transition state of the gas-phase oxidative addition Rh(hfac)(CO)2 + NH3 → RhH(hfac)(NH2)(CO)2, singlet path; hfac: hexafluoroacetylacetonate by ωB97X-D3(BJ) -> length of the breaking N–H bond 1.61 Å, breaking-bond N-H MBO 0.37, distance between the Rh and N atoms of the bond being made 2.01 Å, Mayer bond order of the forming Rh-N bond 0.70, distance between the Rh and H atoms of the bond being made 1.57 Å, Mayer bond order of the forming Rh-H bond 0.66